Simulation summary

Within CCSD(T)//ωB97X-D3(BJ), the electron-impact fragmentation of NSi2H6 gas into the cation SiH3NSiH2⁺ and the atomic anion H⁻ (parent molecule: disilylaminyl radical) (remark: not checked against measurements) is found to have a minimum energy thermochemically required for the reaction at 0 K of 9.88 eV.
Within r2SCAN-D4//ωB97X-D3(BJ), MoCl3⁻ formation by electron attachment to gas-phase MoHCl3 with loss of a neutral hydrogen atom (remark: not checked against measurements) is found to have a minimum energy thermochemically required for the reaction at 0 K of 0.19 eV.
the gas-phase ion-pair formation e⁻ + AlH2(OSiMe3) → AlH2⁺ + OSiMe3⁻ + e⁻ was studied in CCSD(T)//ωB97X-D3(BJ) (remark: not checked against measurements), where its minimum energy thermochemically required for the reaction at 0 K equals 9.94 eV.
the gas-phase dissociative electron attachment e⁻ + Al(EtCp)Me2 → AlMe2 + EtCp⁻ was studied in r2SCAN-D4//ωB97X-D3(BJ) (remark: not checked against measurements), where its minimum energy thermochemically required for the reaction at 0 K equals 1.59 eV.
Within ωB97M-V//ωB97X-D3(BJ), the OH⁺ + B(OH) + 2e⁻ fragmentation channel of gas-phase B(OH)2 under electron impact (remark: not checked against measurements) is found to have a minimum energy thermochemically required for the reaction at 0 K of 17.04 eV.
Within B2GP-PLYP-D3(BJ)//ωB97X-D3(BJ), CuH⁻ formation by electron attachment to gas-phase CuHF with loss of a neutral fluorine atom (remark: not checked against measurements) is found to have a minimum energy thermochemically required for the reaction at 0 K of 2.47 eV.
Within B2GP-PLYP-D3(BJ)//ωB97X-D3(BJ), the gas-phase dissociative ionization e⁻ + HfCl3(OEt) → HfCl3 + OEt⁺ (rearranged) + 2 e⁻ (remark: not checked against measurements) is found to have a minimum energy thermochemically required for the reaction at 0 K of 11.78 eV.
the gas-phase ion-pair formation e⁻ + InH2(SMe) → InH2⁺ + SMe⁻ + e⁻ was studied in r2SCAN-D4//ωB97X-D3(BJ) (remark: not checked against measurements), where its minimum energy thermochemically required for the reaction at 0 K equals 8.09 eV.
Within ωB97M-V//ωB97X-D3(BJ), the electron-induced loss of a singly charged fluorine cation from gas-phase SbO2F leaving neutral SbO2 and 2 free electrons (remark: not checked against measurements) is found to have a minimum energy thermochemically required for the reaction at 0 K of 20.99 eV.
dissociative electron attachment to gas-phase BCl(OH2) giving B(OH2)⁻ (a weakly bound complex of fragments) + Cl was studied in CCSD(T)//ωB97X-D3(BJ) (remark: not checked against measurements), where its minimum energy thermochemically required for the reaction at 0 K equals -0.54 eV.
the gas-phase dissociative electron attachment e⁻ + SO2H2 → S(O)H2 + O⁻ was studied in r2SCAN-D4//ωB97X-D3(BJ) (remark: not checked against measurements), where its minimum energy thermochemically required for the reaction at 0 K equals 3.00 eV.
Within ωB97M-V//ωB97X-D3(BJ), the reaction Pd(PF3)3(g) + e⁻ → Pd(PF3)2(g) + PF3⁻(g) (remark: not checked against measurements) is found to have a minimum energy thermochemically required for the reaction at 0 K of 1.32 eV.
Within ωB97M-V//ωB97X-D3(BJ), the RhFCl⁺ + Cl + 2e⁻ channel in electron ionization of gaseous RhFCl2 (remark: not checked against measurements; a ground state's spin is unsure) is found to have a minimum energy thermochemically required for the reaction at 0 K of 12.46 eV.
Within r2SCAN-D4//ωB97X-D3(BJ), SF⁻ formation by electron attachment to gas-phase SFBr with loss of a neutral bromine atom (remark: not checked against measurements) is found to have a minimum energy thermochemically required for the reaction at 0 K of 0.26 eV.
Within r2SCAN-D4//ωB97X-D3(BJ), the gas-phase dissociative electron attachment e⁻ + InMe2(CH2Ph) → InMe2⁻ + CH2Ph (remark: not checked against measurements) is found to have a minimum energy thermochemically required for the reaction at 0 K of 0.79 eV.
Within ωB97M-V//ωB97X-D3(BJ), I⁻ production by DEA to gas-phase GaBrI with GaBr as the neutral fragment (remark: not checked against measurements) is found to have a minimum energy thermochemically required for the reaction at 0 K of -2.11 eV.
the gas-phase dissociative ionization e⁻ + WBr → W⁺ + Br + 2 e⁻ was studied in B2GP-PLYP-D3(BJ)//ωB97X-D3(BJ) (remark: not checked against measurements; includes a large, rough spin-orbit shift), where its minimum energy thermochemically required for the reaction at 0 K equals 11.28 eV.
Within ωB97M-V//ωB97X-D3(BJ), SnBrI⁻ formation by electron attachment to gas-phase SnBrI2 with loss of a neutral iodine atom (remark: not checked against measurements) is found to have a minimum energy thermochemically required for the reaction at 0 K of -0.96 eV.
Within B2GP-PLYP-D3(BJ)//ωB97X-D3(BJ), the gas-phase dissociative ionization e⁻ + (SiMe2OMe)2O → CH3OSi(CH3)2OSi(CH3)2OCH2⁺ (rearranged) + H + 2 e⁻ (parent molecule: 1,3-dimethoxytetramethyldisiloxane) (remark: not checked against measurements) is found to have a minimum energy thermochemically required for the reaction at 0 K of 9.74 eV.
the CF3⁺ + CF2CN + 2e⁻ fragmentation channel of gas-phase C2F5CN under electron impact (parent molecule: pentafluoropropionitrile) was studied in B2GP-PLYP-D3(BJ)//ωB97X-D3(BJ) (remark: this method's mean absolute error is over its lab check's limit), where its minimum energy thermochemically required for the reaction at 0 K equals 12.70 eV.
Within ωB97M-V//ωB97X-D3(BJ), the gas-phase dissociative ionization e⁻ + ZnH(SiH3) → Zn(SiH3) + H⁺ + 2 e⁻ (remark: not checked against measurements) is found to have a minimum energy thermochemically required for the reaction at 0 K of 16.71 eV.
Within PBE0-D3(BJ)//ωB97X-D3(BJ), the gas-phase dissociative electron attachment e⁻ + RuCpMe(CO)2 → RuMe(CO)2⁻ + Cp (remark: not checked against measurements) is found to have a minimum energy thermochemically required for the reaction at 0 K of 2.23 eV.
the gas-phase ion-pair formation e⁻ + TiCl2(OtBu) → TiCl(OtBu)⁺ + Cl⁻ + e⁻ was studied in r2SCAN-D4//ωB97X-D3(BJ) (remark: not checked against measurements), where its minimum energy thermochemically required for the reaction at 0 K equals 8.14 eV.
the gas-phase dissociative ionization e⁻ + B(OiPr) → B⁺ + OiPr + 2 e⁻ was studied in B2GP-PLYP-D3(BJ)//ωB97X-D3(BJ) (remark: not checked against measurements), where its minimum energy thermochemically required for the reaction at 0 K equals 14.78 eV.